Simulation summary

r2SCAN ΔSCF on r2SCAN+rVV10 geometries gives a C atom (in CH3O; bonded to 3 H and O) of reacted Ge(OMe)4 (split into C3H9GeO3 (on Cu) and CH3O (on Cu)) on bare Cu(111) (coverage 1.14 per nm²) (remark: its lab check passed, but had no case like this; other products may be lower) a C 1s binding energy (referenced to the Fermi level, calibrated to one measured line) of 285.83 eV.
r2SCAN ΔSCF on r2SCAN+rVV10 geometries gives a C atom (in C11H24HfN3; bonded to 3 H and N; one of 6 alike) of reacted HfCp(NMe2)3 (split into C9H17HfN2 (on O) and C2H7N (with H from the slab, with no bond to the surface)) on amorphous HfO2 with 6.7 OH per nm² (coverage 0.84 per nm²) (remark: its lab check passed, but had no case like this; one small patch, and a learned potential made the glass; other products may be lower) a C 1s core-electron binding energy (CEBE) from the adsorbate-free substrate's vacuum level on a scale anchored to one measured line of 289.35 eV.
PBEsol ΔSCF on r2SCAN+rVV10 geometries predicts that a C atom (bonded to O and Mo, and to O of the surface) of intact adsorbed Mo(CO)6 on clean monoclinic ZrO2(-111) slab (coverage 0.75 per nm²) (remark: its lab check passed, but had no case like this) has a C 1s core-electron binding energy (CEBE) from the adsorbate-free substrate's vacuum level on a scale anchored to one measured line of 292.00 eV.
PBEsol ΔSCF on r2SCAN+rVV10 geometries predicts that a C atom (in C4H13N2Zr; bonded to 3 H and N; C-N 1.44 Å) of the adsorbed product of the step O-Zr(NMe2)3* → O-ZrH(NMe2)2* + MeN=CH2 (earlier: Zr(NMe2)4 binds at O-H and loses NMe2 as HNMe2) on α-cristobalite SiO2(101) with 4.9 single silanols per nm² (coverage 0.61 per nm²) (remark: its lab check passed, but had no case like this; the product may have lower forms) has a C 1s core-electron binding energy (CEBE) from the adsorbate-free substrate's vacuum level on a scale anchored to one measured line of 291.41 eV.
r2SCAN ΔSCF on r2SCAN+rVV10 geometries predicts that a C atom (bonded to 2 H, C and Ru, and to Ru of the surface) of intact adsorbed (2,4-dimethylpentadienyl)(ethylcyclopentadienyl)ruthenium on Ru(0001), with a quarter layer of O in hcp hollows (2×2) (coverage 0.99 per nm²) (remark: its lab check passed, but had no case like this) has a C 1s binding energy (referenced to the Fermi level, calibrated to one measured line) of 284.04 eV.
HSE06 ΔSCF on r2SCAN+rVV10 geometries predicts that a C atom (in C9H24HfN3; bonded to 3 H and N; C-N 1.45 Å) of the adsorbed product of the step O-H* + Hf(NEtMe)4 → O-Hf(NEtMe)3* + HNEtMe on bixbyite-phase In2O3(111) after hydroxylation, with 3.4 OH/nm² in bridging positions (coverage 0.56 per nm²) (remark: its lab check passed, but had no case like this; the product may have lower forms) has a C 1s core-electron binding energy (CEBE) from the adsorbate-free substrate's vacuum level on a scale anchored to one measured line of 289.50 eV.
r2SCAN ΔSCF on r2SCAN+rVV10 geometries predicts that a C atom (bonded to H and 2 C, and to W of the surface; C-C 1.45 to 1.46 Å, C-surface W 2.19 Å; one of 2 alike) of intact adsorbed pyridine on clean W(110) (coverage 0.88 per nm²) (remark: its lab check passed, but had no case like this) has a C 1s binding energy (referenced to the Fermi level, calibrated to one measured line) of 283.95 eV.
r2SCAN ΔSCF on r2SCAN+rVV10 geometries gives a C atom (in C5H5; bonded to H and 2 C, and to Ir of the surface; C-C 1.49 Å, C-surface Ir 2.11 Å) of the adsorbed product of the step RuCp2 → Ru(C5H5)* + C5H5* on clean Ir(111) (coverage 0.98 per nm²) (remark: its lab check passed, but had no case like this; the product may have lower forms) a C 1s binding energy (referenced to the Fermi level, calibrated to one measured line) of 283.91 eV.
PBEsol ΔSCF on r2SCAN+rVV10 geometries gives a C atom (bonded to 3 H and Al) of intact adsorbed AlMe2Cl on bare NiSi(010), in the setting Pnma, whose b is the shortest axis (coverage 0.89 per nm²) (remark: its lab check passed, but had no case like this; the thin slab distorts; the surface is metastable, as it has a lower form; at best metastable, as a reacted form is lower) a C 1s binding energy (referenced to the Fermi level, calibrated to one measured line) of 283.65 eV.
PBEsol ΔSCF on r2SCAN+rVV10 geometries predicts that a C atom (in C2H5; bonded to 3 H and C) of reacted ZnEt2 (split into C2H5Zn (on O) and C2H5 (on Al)) on amorphous Al2O3 with 7.2 OH groups/nm² (coverage 0.45 per nm²) (remark: its lab check passed, but had no case like this; one small patch, and a learned potential made the glass; the surface is metastable, as it has a lower form; other products may be lower) has a C 1s core-electron binding energy (CEBE) from the adsorbate-free substrate's vacuum level on a scale anchored to one measured line of 289.47 eV.
r2SCAN ΔSCF on r2SCAN+rVV10 geometries gives a C atom (in CO; bonded to O, and to 3 Mo of the surface) of the adsorbed product of the step Ru(dmbd)(CO)3 → Ru(dmbd)(CO)2* + CO* (dmbd = 2,3-dimethylbutadiene) on clean Mo(110) (coverage 0.89 per nm²) (remark: its lab check passed, but had no case like this; the product may have lower forms) a C 1s binding energy (referenced to the Fermi level, calibrated to one measured line) of 284.45 eV.
HSE06 ΔSCF on r2SCAN+rVV10 geometries gives a C atom (bonded to 3 H and C; C-C 1.53 Å; 0.6 Å above the adsorbate-free surface's top heavy atom) of intact adsorbed GaEt3 on bare non-crystalline InGaZnO4 (coverage 0.86 per nm²) (remark: its lab check passed, but had no case like this; one small patch, and a learned potential made the glass; partly dissociated, with a bond stretched by over 18%; at best metastable, as a reacted form is lower) a C 1s core-electron binding energy (CEBE) from the adsorbate-free substrate's vacuum level on a scale anchored to one measured line of 290.04 eV.
r2SCAN ΔSCF on r2SCAN+rVV10 geometries predicts that a C atom (bonded to H, 2 C and Ru; C-C 1.43 Å, C-Ru 2.22 Å; one of 2 alike) of gaseous (2,4-dimethylpentadienyl)(ethylcyclopentadienyl)ruthenium (Ru(EtCp)(dmpd)) (isolated molecule) (remark: its lab check passed, but lacked some of these elements) has a C 1s BE (vs. E_vac, one-point calibration to experiment) of 289.78 eV, a ΔE_B(C 1s) relative to C bound to 4 H in CH4(g) of -1.06 eV, a C 1s BE shift, initial-state part (reference: C bonded to 4 H in gas-phase CH4) of 0.82 eV and a final-state component ΔE_final of the C 1s shift from C bonded to 4 H in CH4 gas of -1.88 eV.
RPBE ΔSCF on r2SCAN+rVV10 geometries gives a C atom (bonded to H, 2 C and Te; one of 2 alike) of gaseous diisopropyltellurium (Te(iPr)2) (isolated molecule) (remark: its lab check passed, but lacked some of these elements) a C 1s BE (vs. E_vac, one-point calibration to experiment) of 290.39 eV and a ΔE_B(C 1s) relative to C bound to 4 H in CH4(g) of -0.45 eV.
r2SCAN ΔSCF on r2SCAN+rVV10 geometries predicts that a C atom (bonded to H, 2 C and Sc; C-C 1.41 to 1.42 Å, C-Sc 2.50 Å; one of 6 alike) of gaseous tris(methylcyclopentadienyl)scandium (Sc(MeCp)3) (isolated molecule) (remark: its lab check passed, but lacked some of these elements) has a C 1s BE (vs. E_vac, one-point calibration to experiment) of 289.36 eV, a ΔE_B(C 1s) relative to C bound to 4 H in CH4(g) of -1.48 eV, a C 1s BE shift, initial-state part (reference: C bonded to 4 H in gas-phase CH4) of 0.37 eV and a final-state component ΔE_final of the C 1s shift from C bonded to 4 H in CH4 gas of -1.85 eV.
HSE06 ΔSCF on r2SCAN+rVV10 geometries predicts that a C atom (bonded to H and 2 C; the 2nd highest in binding energy of 3 such; one of 6 alike) of gaseous triphenylbismuth (BiPh3) (isolated molecule) (remark: its lab check passed, but lacked some of these elements) has a C 1s BE (vs. E_vac, one-point calibration to experiment) of 289.93 eV and a ΔE_B(C 1s) relative to C bound to 4 H in CH4(g) of -0.91 eV.
PBEsol ΔSCF on r2SCAN+rVV10 geometries gives a C atom (bonded to 3 H and O; C-O 1.42 Å; one of 3 alike) of intact adsorbed Ti(OMe)4 on bare RuAl(110) (coverage 1.00 per nm²) (remark: its lab check passed, but had no case like this) a C 1s binding energy (referenced to the Fermi level, calibrated to one measured line) of 285.80 eV.
RPBE ΔSCF on r2SCAN+rVV10 geometries predicts that a C atom (bonded to H and 2 C, and to Si of the surface; one of 2 alike) of intact adsorbed CpH on bare CoSi2(111), ending in a Si-Co-Si trilayer (coverage 0.91 per nm²) (remark: its lab check passed, but had no case like this) has a C 1s binding energy (referenced to the Fermi level, calibrated to one measured line) of 283.82 eV.
r2SCAN ΔSCF on r2SCAN+rVV10 geometries predicts that a C atom (bonded to 3 H and C; one of 2 alike) of intact adsorbed AlMe2(OiPr) on amorphous Si3N4 with 4.3 NH2 and 4.3 NH per nm² (coverage 0.86 per nm²) (remark: its lab check passed, but had no case like this; one small patch, and a learned potential made the glass; the surface is metastable, as it has a lower form) has a C 1s core-electron binding energy (CEBE) from the adsorbate-free substrate's vacuum level on a scale anchored to one measured line of 288.44 eV.
PBEsol ΔSCF on r2SCAN+rVV10 geometries gives a C atom (in C2H6Ga; bonded to 3 H and Ga; one of 2 alike) of reacted GaMe3 (split into C2H6Ga (on P) and CH3 (on In)) on bare InP(110) (coverage 0.68 per nm²) (remark: its lab check passed, but had no case like this; other products may be lower) a C 1s core-electron binding energy (CEBE) from the adsorbate-free substrate's vacuum level on a scale anchored to one measured line of 288.87 eV.
r2SCAN ΔSCF on r2SCAN+rVV10 geometries gives a C atom (in C5O5W; bonded to O and W, and to Rh of the surface; one of 2 alike) of the adsorbed product of the step W(CO)5* → W(CO)4* + CO* (earlier: W(CO)6 dissociates at its bond to CO) on clean Rh(111) (coverage 1.01 per nm²) (remark: its lab check passed, but had no case like this; the product may have lower forms) a C 1s binding energy (referenced to the Fermi level, calibrated to one measured line) of 285.37 eV.
PBEsol ΔSCF on r2SCAN+rVV10 geometries gives a C atom (bonded to H, 2 C and Co, and to Ti of the surface; C-C 1.43 Å, C-Co 2.16 Å, C-surface Ti 2.33 Å) of intact adsorbed CoCp2 on bare TiSi2 (001) substrate (C54 phase) (coverage 0.64 per nm²) (remark: its lab check passed, but had no case like this; the thin slab distorts; the surface is metastable, as it has a lower form; partly dissociated, with a bond stretched by over 18%) a C 1s binding energy (referenced to the Fermi level, calibrated to one measured line) of 284.69 eV.
PBEsol ΔSCF on r2SCAN+rVV10 geometries gives a C atom (bonded to 3 H and C; one of 6 alike) of gaseous tris(acetylacetonato)indium (In(acac)3) (isolated molecule) (remark: its lab check passed, but lacked some of these elements) a C 1s BE (vs. E_vac, one-point calibration to experiment) of 290.45 eV and a ΔE_B(C 1s) relative to C bound to 4 H in CH4(g) of -0.39 eV.
r2SCAN ΔSCF on r2SCAN+rVV10 geometries predicts that a C atom (in C5H3F6O2; bonded to 2 C and O) of reacted hexafluoroacetylacetone (enol) (turned into C5H3F6O2 (with H from the slab, on Si)) on H/Si(111) (1 ML, one H on each top Si) (coverage 0.87 per nm²) (remark: its lab check passed, but had no case like this; other products may be lower) has a C 1s core-electron binding energy (CEBE) from the adsorbate-free substrate's vacuum level on a scale anchored to one measured line of 291.64 eV.